Simulation summary

| crystal | method | remark | result |
|---|---|---|---|
| PtSe2/GeSe heterobilayer | r2SCAN+rVV10 with HSE06 band edges | this method failed a lab check: barrier for holes | valence band offset ΔEv (positive if lower in the top layer) 0.699 eV |
| film of orthorhombic BaTiO3(010) on M'-GdTaO4(001) | r2SCAN+rVV10 | - | work of separation W_sep 1.68 J/m2; shortest distance across the interface 1.98 Å; interface dipole -1.42 eV |
| Cr(110) coating on C-terminated WC(0001) | r2SCAN+rVV10 | - | work of separation W_sep 7.33 J/m2; metal–substrate work of adhesion Wa (not exceeding 2σ_metal) 6.27 J/m2; contact angle θ 0 deg; equilibrium interfacial distance d0 1.29 Å |
| orthorhombic BaTiO3(100) with a tetragonal MgF2(100) overlayer | r2SCAN+rVV10 with HSE06 band edges | - | valence band offset ΔEv (positive if lower in the substrate) -3.44 eV; conduction band offset ΔEc (positive if lower in the substrate) 2.68 eV |
| film of bcc Li(110) on hexagonal Nb3Se4(10-10) | r2SCAN+rVV10 | - | work of separation W_sep 1.66 J/m2; shortest distance across the interface 2.51 Å; contact potential difference Φ(film) − Φ(substrate) -1.75 eV |
| NiAl(110) coating on SrHfO3(001) | r2SCAN+rVV10 with HSE06 band edges | - | n-SBH 1.90 eV |
| TiO2(110) [P42/mnm] with an orthorhombic Zn2SnO4(001) [spinel (100)] overlayer | r2SCAN+rVV10 with HSE06 band edges | - | valence band offset ΔEv (positive if lower in the substrate) -0.593 eV; conduction band offset ΔEc (positive if lower in the substrate) -1.15 eV |
| columbite CaNb2O6(010) with an antifluorite Na2Te(110) overlayer | r2SCAN+rVV10 with HSE06 band edges | - | valence band offset ΔEv (positive if lower in the substrate) 2.41 eV; conduction band offset ΔEc (positive if lower in the substrate) -0.157 eV |
| zinc-blende ZnTe(110) with a cubic CuI(110) overlayer | r2SCAN+rVV10 with HSE06 band edges | - | valence band offset ΔEv (positive if lower in the substrate) -0.0671 eV; conduction band offset ΔEc (positive if lower in the substrate) 0.455 eV |
| P41212 MgAs4(100) on Cmce P(010) | r2SCAN+rVV10 | - | work of separation W_sep 0.270 J/m2; shortest distance across the interface 2.76 Å; interface dipole 0.199 eV |
| GaSb/Hg0.0625Zn0.9375Te on InAs(110) | HSE06 + spin-orbit coupling | - | valence band offset ΔEv (positive if lower in the second layer) 0.713 eV; calculated bandgap of the first layer 0.619 eV; calculated bandgap of the second layer 1.78 eV |
| film of monoclinic ScAl3N4(010) [wurtzite (11-20)] on tetragonal CuInS2(103) | r2SCAN+rVV10 | - | work of separation W_sep 1.16 J/m2; shortest distance across the interface 1.80 Å; interface dipole -1.60 eV |
| P6/mmm NbB2(10-11) on P-4m2 HgCdTe2(100) [zincblende (110)] | r2SCAN+rVV10 | this method failed a lab check: work of separation | work of separation W_sep 0.886 J/m2 |
| film of fcc Pt(100) on orthorhombic Bi2S3(100), lattice match 2 | r2SCAN+rVV10 | - | shortest distance across the interface 2.26 Å; interface dipole 1.06 eV |
| cubic Ge(100) with a cubic PbTiO3(100) overlayer | r2SCAN+rVV10 with HSE06 band edges | - | valence band offset ΔEv (positive if lower in the substrate) -2.50 eV; conduction band offset ΔEc (positive if lower in the substrate) -0.468 eV |
| palmierite-type Ba3Nb2O8 | HSE06 | - | calculated direct band gap 6.22 eV |
| film of rock-salt HoAs(100) on trigonal Te(10-10) | r2SCAN+rVV10 with HSE06 band edges | this method failed a lab check: a barrier's change between two metals on one substrate; 4f levels left out | n-SBH 0.566 eV; p-SBH -0.154 eV |
| spinel MgIn2S4(100) with an orthorhombic SrBi2Ta2O9(100) overlayer | r2SCAN+rVV10 with HSE06 band edges | - | valence band offset ΔEv (positive if lower in the substrate) -1.48 eV; conduction band offset ΔEc (positive if lower in the substrate) -0.470 eV |
| Mo0.75W0.25Te2/ZrSeS heterobilayer | HSE06 with r2SCAN's spin-orbit shift | unreliable, as it has next to no gap | calculated bandgap of the bottom layer 1.38 eV; calculated bandgap of the top layer 1.33 eV |
| PtTeSe/SnSe2 heterobilayer | r2SCAN+rVV10 with HSE06 band edges | - | conduction band offset ΔEc (positive if lower in the bottom layer) 0.560 eV |
| interface of InAsP (62.5% P) with ZnCdSe (18.75% Zn) on GaSb(110) | HSE06 + spin-orbit coupling | this method failed a lab check: barrier for electrons | conduction band offset ΔEc (positive if lower in the first layer) 0.176 eV |
| film of tetragonal WB(112) on fcc Au(100) | r2SCAN+rVV10 | - | work of separation W_sep 2.61 J/m2; shortest distance across the interface 2.14 Å; contact potential difference Φ(film) − Φ(substrate) -0.301 eV |
| Fm-3m Co2MnSn(100) on Ima2 Ba2In2O5(100) | r2SCAN+rVV10 | - | shortest distance across the interface 1.80 Å |
| R-3c CaCO3(10-14) on R-3m KNdS2(10-11) | r2SCAN+rVV10 | - | work of separation W_sep 0.568 J/m2; shortest distance across the interface 2.51 Å; interface dipole 0.0606 eV |
| film of hexagonal PtSn(10-11) on orthorhombic RuP2(101) | r2SCAN+rVV10 | - | shortest distance across the interface 2.23 Å; interface dipole -0.277 eV |
| Fm-3m VN(100) on R3m Sb2TeSe2(0001) | r2SCAN+rVV10 | this method failed a lab check: work of separation | work of separation W_sep 0.553 J/m2 |
| film of trigonal ZrS2(0001) on cubic SrTe(100) | r2SCAN+rVV10 | - | work of separation W_sep 0.318 J/m2; shortest distance across the interface 3.38 Å; interface dipole 0.622 eV |
| film of hexagonal MnTe(10-12) on brownmillerite-type Ca2Al2O5(110) | r2SCAN+rVV10 | - | work of separation W_sep 1.05 J/m2; shortest distance across the interface 1.92 Å; interface dipole 0.969 eV |
| interface of KNbO3 with Sr0.5Ca0.5HfO3 on CaZrO3(001) | a dielectric-dependent hybrid + spin-orbit coupling | - | valence band offset ΔEv (positive if lower in the second layer) 0.510 eV; calculated bandgap of the first layer 2.87 eV; calculated bandgap of the second layer 6.48 eV |
| MgPSe3/GaS heterobilayer | r2SCAN+rVV10 with HSE06 band edges | - | conduction band offset ΔEc (positive if lower in the bottom layer) -0.0399 eV |
| GaS/HfNCl heterobilayer | r2SCAN+rVV10 with HSE06 band edges | - | conduction band offset ΔEc (positive if lower in the bottom layer) 0.602 eV |
| hexagonal InGaO3(11-20) with a cubic TiCoSb(110) overlayer | r2SCAN+rVV10 with HSE06 band edges | - | valence band offset ΔEv (positive if lower in the substrate) 2.76 eV; conduction band offset ΔEc (positive if lower in the substrate) 0.859 eV |